DFT results

compound	space group	functional	remark	result
niobyl phosphate (NbO(PO4))	#33	r²SCAN	-	maximum longitudinal piezoelectric stress coefficient 0.16 C/m2; longitudinal d_max 1.7 pC/N; maximum shear piezoelectric charge constant 3.8 pC/N; unsigned hydrostatic piezo coefficient d_h 2.5 pC/N; highest longitudinal piezoelectric coefficient g 3.9 mV m/N; maximum thickness-mode electromechanical coupling coefficient k_t² 0.0 %
SrP2S6	#15	r²SCAN+rVV10	without LO-TO splitting	maximum zone-center phonon frequency (no LO-TO splitting) 650 1/cm
Hg3Se2Cl2	#199	r²SCAN+rVV10 and r²SCAN	signs depend on the cell's orientation	piezo coefficient d14 -20.6 pC/N
MnCrF4	P21/c	r²SCAN+U	-	rms vibrational amplitude of Mn in the a direction at 298 K 0.093 Å; root mean square displacement (RMSD) of Mn along the crystallographic b axis at 298 K 0.100 Å; root-mean-square displacement of manganese along the c axis at 298 K 0.099 Å; rms vibrational amplitude of Cr in the a direction at 298 K 0.090 Å; root mean square displacement (RMSD) of Cr along the crystallographic b axis at 298 K 0.102 Å; root-mean-square displacement of chromium along the c axis at 298 K 0.102 Å